DFT results

a-InGaZnO4 obtained at a quenching rate of 270 K ps⁻¹, In atom (bonded to 4 O and 1 H; to 5 O without the defect; 2.19 Å from the defect) at an O vacancy holding two H (charge +2; as one H on metal and a hydroxyl; the missing O was bonded to 2 In, 1 Ga and 1 Zn; nearest metals Ga at 1.7 Å, Zn at 2.2 Å, In at 2.3 Å, In at 2.3 Å and In at 3.7 Å)
functional: r2SCAN
remark: not checked against measurements; a learned potential made the glass; without the cell's charged background, about 0.2 eV higher per unit of positive charge; with the core hole its sign may differ
ΔEB(In 1s, initial state) with respect to the pristine-film In average: 0.52 eV
initial-state indium 1s core-electron binding energy minus that of the same atom without the defect: 0.56 eV

amorphous indium gallium zinc oxide with an atomic ratio of In:Ga:Zn = 5:1:3, In atom (bonded to 5 O; 3.59 Å from the defect) at an O vacancy holding one H (charge -1; as H on metal; the missing O was bonded to 3 In and 1 Zn; nearest metals In at 1.9 Å, Zn at 2.3 Å, In at 2.3 Å, In at 2.5 Å and In at 3.7 Å)
functional: r2SCAN
remark: not checked against measurements; a learned potential made the glass; it may ionize in a larger cell; metals trap two of the electrons, and in HSE06 such forms are almost never as stable as charge +1; without the cell's charged background, about 0.2 eV higher per unit of positive charge; with the core hole its sign may differ
ΔEB(In 1s, initial state) with respect to the pristine-film In average: -0.34 eV
initial-state indium 1s core-electron binding energy minus that of the same atom without the defect: -0.02 eV

amorphous indium gallium zinc oxide with an atomic ratio of In:Ga:Zn = 2:1:3, In atom (bonded to 6 O; 3.92 Å from the defect) at interstitial H (charge -1; as H on metal; nearest metals Zn at 1.6 Å, Zn at 1.9 Å, Zn at 2.1 Å, Zn at 2.3 Å and Zn at 3.0 Å)
functional: r2SCAN
remark: not checked against measurements; a learned potential made the glass; usually not the lowest form at this charge; without the cell's charged background, about 0.2 eV higher per unit of positive charge; with the core hole its sign may differ
ΔEB(In 1s, initial state) with respect to the pristine-film In average: -0.39 eV
initial-state indium 1s core-electron binding energy minus that of the same atom without the defect: -0.17 eV

amorphous In-Ga-Zn oxide (In:Ga:Zn = 2:1:2), In atom (bonded to 5 O; 3.86 Å from the defect) at interstitial H (charge +1; as a hydroxyl; nearest metals In at 2.6 Å, Zn at 2.7 Å, In at 2.7 Å, In at 2.7 Å and In at 2.8 Å)
functional: r2SCAN
remark: not checked against measurements; a learned potential made the glass; without the cell's charged background, about 0.2 eV higher per unit of positive charge; with the core hole its sign may differ
ΔEB(In 1s, initial state) with respect to the pristine-film In average: -0.43 eV
initial-state indium 1s core-electron binding energy minus that of the same atom without the defect: 0.08 eV

amorphous In-Ga-Zn oxide (In:Ga:Zn = 1:1:4), In atom (bonded to 5 O; 2.74 Å from the defect) at interstitial H (charge -1; as a hydroxyl; nearest metals Zn at 2.4 Å, Zn at 2.6 Å, Zn at 2.6 Å, Ga at 2.7 Å and In at 2.7 Å)
functional: r2SCAN
remark: not checked against measurements; a learned potential made the glass; the structure isn't a minimum in HSE06; it may ionize in a larger cell; metals trap two of the electrons, and in HSE06 such forms are almost never as stable as charge +1; without the cell's charged background, about 0.2 eV higher per unit of positive charge; with the core hole its sign may differ
ΔEB(In 1s, initial state) with respect to the pristine-film In average: 0.03 eV
initial-state indium 1s core-electron binding energy minus that of the same atom without the defect: -0.02 eV

amorphous In-Ga-Zn oxide (In:Ga:Zn = 2:1:1), In atom (bonded to 5 O; to 6 O without the defect; 2.55 Å from the defect) at an O vacancy (charge 0; the missing O was bonded to 3 In and 1 Zn; nearest metals Zn at 1.7 Å, In at 2.1 Å, In at 2.1 Å, In at 2.6 Å and In at 3.5 Å)
functional: r2SCAN
remark: not checked against measurements; a learned potential made the glass; with the core hole its sign may differ
ΔEB(In 1s, initial state) with respect to the pristine-film In average: 0.05 eV
initial-state indium 1s core-electron binding energy minus that of the same atom without the defect: 0.15 eV

amorphous indium zinc oxide with an atomic In:Zn ratio of 1:1, In atom (bonded to 6 O; 3.36 Å from the defect) at an O vacancy holding two H (charge +2; as one H on metal and a hydroxyl; the missing O was bonded to 2 In and 1 Zn; nearest metals Zn at 1.9 Å, In at 2.0 Å, In at 2.3 Å, In at 3.2 Å and In at 3.4 Å)
functional: r2SCAN
remark: not checked against measurements; a learned potential made the glass; without the cell's charged background, about 0.2 eV higher per unit of positive charge; with the core hole its sign may differ
ΔEB(In 1s, initial state) with respect to the pristine-film In average: -0.06 eV
initial-state indium 1s core-electron binding energy minus that of the same atom without the defect: -0.19 eV

amorphous indium gallium zinc oxide with an atomic ratio of In:Ga:Zn = 5:1:6, In atom (bonded to 5 O; to 6 O without the defect; 2.46 Å from the defect) at an O vacancy (charge +2; the missing O was bonded to 3 In and 1 Zn; nearest metals In at 2.4 Å, In at 2.5 Å, Zn at 2.7 Å, In at 2.9 Å and Zn at 3.1 Å)
functional: r2SCAN
remark: not checked against measurements; a learned potential made the glass; without the cell's charged background, about 0.2 eV higher per unit of positive charge; with the core hole its sign may differ
ΔEB(In 1s, initial state) with respect to the pristine-film In average: 0.83 eV
initial-state indium 1s core-electron binding energy minus that of the same atom without the defect: 0.48 eV

amorphous indium gallium zinc oxide with an atomic ratio of In:Ga:Zn = 3:1:2, In atom (bonded to 5 O; 2.85 Å from the defect) at interstitial H (charge +1; as a hydroxyl; nearest metals Zn at 2.3 Å, Zn at 2.4 Å, In at 2.6 Å, In at 2.6 Å and In at 2.8 Å)
functional: r2SCAN
remark: not checked against measurements; a learned potential made the glass; without the cell's charged background, about 0.2 eV higher per unit of positive charge; with the core hole its sign may differ
ΔEB(In 1s, initial state) with respect to the pristine-film In average: 0.24 eV
initial-state indium 1s core-electron binding energy minus that of the same atom without the defect: 0.14 eV

amorphous form of In2O3, In atom (bonded to 5 O; 2.95 Å from the defect) at an O vacancy holding two H (charge +2; as one H on metal and a hydroxyl; the missing O was bonded to 4 In; nearest metals In at 2.1 Å, In at 2.5 Å, In at 2.8 Å, In at 2.9 Å and In at 3.5 Å)
functional: r2SCAN
remark: not checked against measurements; a learned potential made the glass; without the cell's charged background, about 0.2 eV higher per unit of positive charge; with the core hole its sign may differ
ΔEB(In 1s, initial state) with respect to the pristine-film In average: 0.50 eV
initial-state indium 1s core-electron binding energy minus that of the same atom without the defect: 0.21 eV

amorphous indium gallium zinc oxide with an atomic ratio of In:Ga:Zn = 4:2:3, In atom (bonded to 6 O; 3.57 Å from the defect) at interstitial H (charge -1; as H on metal; nearest metals In at 1.8 Å, Zn at 2.3 Å, In at 2.8 Å, Zn at 3.0 Å and Zn at 3.1 Å)
functional: r2SCAN
remark: not checked against measurements; a learned potential made the glass; usually not the lowest form at this charge; without the cell's charged background, about 0.2 eV higher per unit of positive charge; with the core hole its sign may differ
ΔEB(In 1s, initial state) with respect to the pristine-film In average: -0.48 eV
initial-state indium 1s core-electron binding energy minus that of the same atom without the defect: -0.20 eV